Calculations on wurtzite AlN with substitutional Ca on 6.25% of cations, charge-compensated by N vacancies on 2.08% of the N sublattice (zero external stress, random alloy modelled by one Al45Ca3N47 SQS) with HSE06 hybrid DFT (remark: the same calculation in r2SCAN+rVV10 missed its lab check) yield an electromechanical coupling kt² of 16.0 %. With DFT-LDA, we obtain for wurtzite ZnS with Cd on 25% of the cation sites (stress-free, one quasi-random Zn36Cd12S48 cell) (remark: not checked against measurements) an electromechanical coupling kt² of 0.6 %. With DFT-LDA, we obtain for wurtzite GaN with Sc on 41.7% of the cation sites (stress-free, one quasi-random Ga28Sc20N48 cell) (remark: not checked against measurements) an electromechanical coupling kt² of 15.2 %. With r2SCAN+rVV10, we obtain for AlN (wurtzite), B content 4.17% of cation sites ((0001) film, +1% biaxial strain, one Al46B2N48 SQS) (remark: this method missed its lab check) an electromechanical coupling kt² of 8.4 %. Calculations on wurtzite AlN with Zn on 16.7% of the cation sites and Si on 16.7% of the cation sites (stress-free, one quasi-random Al32Zn8Si8N48 cell) with r2SCAN meta-GGA (remark: the same calculation in r2SCAN+rVV10 missed its lab check) yield an electromechanical coupling kt² of 3.8 %. With DFT (PBEsol), we obtain for wurtzite AlN with La on 8.33% of the cation sites (stress-free, one quasi-random Al44La4N48 cell) (remark: the same calculation in r2SCAN+rVV10 missed its lab check) an electromechanical coupling kt² of 7.2 %. Calculations on w-ZnO ((0001) thin film under 0% biaxial strain) with r2SCAN meta-GGA (remark: not checked against measurements) yield an electromechanical coupling kt² of 7.8 %. With HSE06 hybrid DFT, we obtain for Ga0.75Sc0.25N (wurtzite), B content 8.33% of cation sites (zero external stress, random alloy modelled by one Ga32Sc12B4N48 SQS) (remark: not checked against measurements) an electromechanical coupling kt² of 7.0 %. With DFT-LDA, we obtain for wurtzite AlN with Zn on 16.7% of the cation sites and Zr on 16.7% of the cation sites ((0001) film at +1% biaxial strain, one quasi-random Al32Zn8Zr8N48 cell) (remark: the same calculation in r2SCAN+rVV10 missed its lab check) an electromechanical coupling kt² of 18.4 %. With HSE06 hybrid DFT, we obtain for ZnO (wurtzite), Mg content 16.7% of cation sites (zero external stress, random alloy modelled by one Zn40Mg8O48 SQS) (remark: not checked against measurements) an electromechanical coupling kt² of 8.8 %. With r2SCAN meta-GGA, we obtain for AlN (wurtzite), Y content 8.33% of cation sites ((0001) film, 0% biaxial strain, one Al44Y4N48 SQS) (remark: the same calculation in r2SCAN+rVV10 missed its lab check) an electromechanical coupling kt² of 8.4 %. With DFT-LDA, we obtain for wurtzite AlN with La on 33.3% of the cation sites ((0001) film at -2% biaxial strain, one quasi-random Al32La16N48 cell) (remark: the same calculation in r2SCAN+rVV10 missed its lab check) an electromechanical coupling kt² of 2.2 %. Calculations on Al0.75Sc0.25N (wurtzite), La content 8.33% of cation sites ((0001) film, +3% biaxial strain, one Al32Sc12La4N48 SQS) with r2SCAN+rVV10 (remark: this method missed its lab check) yield an electromechanical coupling kt² of 26.6 %. With r2SCAN meta-GGA, we obtain for wurtzite-structure ZnO with 4.17% cation-site occupancy by germanium and 4.17% charge-compensating metal-site vacancies (zero external stress, random alloy modelled by one Zn44Ge2O48 SQS) (remark: not checked against measurements) an electromechanical coupling kt² of 7.9 %. Calculations on GaN (wurtzite), B content 16.7% of cation sites ((0001) film, +3% biaxial strain, one Ga40B8N48 SQS) with r2SCAN meta-GGA (remark: not checked against measurements) yield an electromechanical coupling kt² of 2.7 %. Calculations on Mg and Sn co-doped wurtzite GaN (4.17% and 4.17% of cation sites, respectively) (zero external stress, random alloy modelled by one Ga44Mg2Sn2N48 SQS) with r2SCAN+rVV10 (remark: not checked against measurements) yield an electromechanical coupling kt² of 2.0 %. With DFT-LDA, we obtain for wurtzite AlN with In on 16.7% of the cation sites ((0001) film at 0% biaxial strain, one quasi-random Al40In8N48 cell) (remark: the same calculation in r2SCAN+rVV10 missed its lab check) an electromechanical coupling kt² of 6.2 %. With r2SCAN meta-GGA, we obtain for Zn and Zr co-doped wurtzite GaN (16.7% and 16.7% of cation sites, respectively) ((0001) film, +2% biaxial strain, one Ga32Zn8Zr8N48 SQS) (remark: not checked against measurements) an electromechanical coupling kt² of 12.0 %. Calculations on Ca and Ti co-doped wurtzite GaN (4.17% and 4.17% of cation sites, respectively) (zero external stress, random alloy modelled by one Ga44Ca2Ti2N48 SQS) with r2SCAN meta-GGA (remark: not checked against measurements) yield an electromechanical coupling kt² of 1.9 %. With r2SCAN meta-GGA, we obtain for Ga and Y co-doped wurtzite AlN (12.5% and 12.5% of cation sites, respectively) (zero external stress, random alloy modelled by one Al36Ga6Y6N48 SQS) (remark: the same calculation in r2SCAN+rVV10 missed its lab check) an electromechanical coupling kt² of 8.0 %. Calculations on wurtzite AlN with Be on 4.17% of the cation sites and Zr on 4.17% of the cation sites (stress-free, one quasi-random Al44Be2Zr2N48 cell) with DFT-LDA (remark: the same calculation in r2SCAN+rVV10 missed its lab check) yield an electromechanical coupling kt² of 9.6 %. With DFT-LDA, we obtain for Al0.67Sc0.33N (wurtzite), Ga content 16.7% of cation sites (zero external stress, random alloy modelled by one Al24Sc16Ga8N48 SQS) (remark: the same calculation in r2SCAN+rVV10 missed its lab check) an electromechanical coupling kt² of 21.6 %. Calculations on Be and Si co-doped wurtzite AlN (16.7% and 16.7% of cation sites, respectively) (zero external stress, random alloy modelled by one Al32Be8Si8N48 SQS) with HSE06 hybrid DFT (remark: the same calculation in r2SCAN+rVV10 missed its lab check) yield an electromechanical coupling kt² of 4.8 %. With r2SCAN+rVV10, we obtain for GaN (wurtzite), In content 33.3% of cation sites ((0001) film, 0% biaxial strain, one Ga32In16N48 SQS) (remark: not checked against measurements) an electromechanical coupling kt² of 2.7 %.